DFT results

crystal & symmetry & system & method & remark & result \\
\hline
Ge$_4$Se$_3$S & #2 & Zr$_{Ge}$ defect, chemically ordered alloy, 2i lattice site, coordination shell of 1 S and 2 Se with mean radius 2.53 Å & G0W0@r2SCAN + r2SCAN+rVV10 relaxation energies & a lower state may be missing; less sure for a partly filled d or f shell; not converged with the cell's size; not checked against measurements & transition level above valence band (+2/+1) 0.69 eV \\
silanol-terminated SiO$_2$ (α-cristobalite, (101) face) with 4.9 single ≡Si–OH sites per nm² & - & Si atom (in a molecule with no bond to the surface; bonded to N and 3 C) of intact adsorbed trimethyl(pyrrolidino)silane, adsorbate coverage of 0.61 per nm² & r2SCAN ΔSCF on r2SCAN+rVV10 geometries & its lab check passed, but had no case like this & core-level Si 2p3/2 binding energy (from the vacuum level of the adsorbate-free surface, calibrated to one measured line) 106.05 eV; core-level Si 2p3/2 binding-energy shift (relative to the substrate's own line) -2.60 eV; initial-state part of the Si 2p3/2 shift (relative to the substrate's own line) -2.10 eV; final-state (screening) part of the Si 2p3/2 shift (relative to the substrate's own line) -0.50 eV \\
adsorbate-free monoclinic ZrO$_2$($\bar{1}$11) & - & etch step CH2F2(g) → CH2F (on 1 O) + F (on 1 Zr) (CH2F2 breaking its C-F bond), periodic slab with a lateral area of 1.33 nm² & transition-state theory on HSE06-D3(BJ)//r2SCAN+rVV10 & not checked against measurements & log10 of the rate of crossing the barrier in s⁻¹ (from the gas at 1 Torr, per free site, 25 °C) -13.8; log10 of the rate of crossing the barrier in s⁻¹ (from the gas at 1 Torr, per free site, 250 °C) -7.3; log10 of the rate of crossing the barrier in s⁻¹ (from the gas at 1 Torr, per free site, 600 °C) -3.6; log10 of the rate constant of crossing the barrier in s⁻¹ (from the adsorbed state, 25 °C) -12.9; log10 of the rate constant of crossing the barrier in s⁻¹ (from the adsorbed state, 250 °C) -1.8; log10 of the rate constant of crossing the barrier in s⁻¹ (from the adsorbed state, 600 °C) 4.1 \\
atomic O adsorbed on β-Si3N4(0001) with 6.0 Cl and 6.0 NH per nm² & - & 0.67 adsorbates per nm² & r2SCAN+rVV10 & at best metastable, as a reacted form is lower in r2SCAN+rVV10; a bond of the surface opens & deformation energy of the surface 3.21 eV; interaction energy of the deformed adsorbate and surface -5.43 eV; nonlocal dispersion term of the adsorption energy -0.12 eV; zero-point energy change on adsorption 0.11 eV; highest harmonic wavenumber of the adsorbate 1088 cm-1 \\
Sb-substituted 4H-SiC (P63mc, 2.08% of C atoms replaced, dopant density 1.0×10²¹ cm⁻³) & - & charge-neutral periodic doping, hexagonal site bonded to 4 silicon atoms, cell fixed to the undoped r2SCAN lattice, dopant site symmetry 3m, no spin-orbit interaction & r²SCAN & the same calculation in HSE06 missed its lab check; another form is close in energy, and other methods may prefer it & calculated change in the band gap (undoped host with as many electrons in jellium) -0.009 eV; optical effective mass (undoped host with as many electrons in jellium) 0.429 m_e; unscreened plasma energy (undoped host with as many electrons in jellium) 1.80 eV \\
GeCl$_4$ on the bare ruthenium (0001) surface & - & coverage 0.99 per nm², reacted: split into GeCl (on Ru) and 3 × Cl (on Ru), 3 Ge-Cl bonds opened & rev-vdW-DF2 & the same calculation in r2SCAN+rVV10 missed its lab check & reactive adsorption energy from the gas (negative if exothermic) -5.79 eV \\
Fe adatom on free-standing graphene with a divacancy having 4 edge C atoms substituted by O & - & - & HSE06+rVV10 on r2SCAN+rVV10 geometries & the same calculation in r2SCAN+rVV10 missed its lab check; a lower path may be missing & energy relative to the free atom (at the transition state for passing through) 0.74 eV; energy relative to an adatom on the pristine sheet (at the transition state for passing through) 0.88 eV \\
silicon & - & Cu$_{i}$ defect, μ$_{tot}$(q = +1) = 0 μB, μ$_{tot}$(q = 0) = 1 μB & HSE06 & depends on the cell's size & mass-weighted displacement ΔQ between the charge states (+1/0) 0.23 amu^½ Å; largest displacement of an atom between the charge states (+1/0) 0.01 Å \\